DFT results

According to hybrid DFT (HSE06), Sc3InAl2N6 (space group Amm2) has a theoretical band gap of 1.8 eV.
At the DD-r2SCANH level, C10H16N2O3Se4 (space group C2/c) (on the lattice of C10H16N2O3S4) shows a theoretical band gap of 4.4 eV.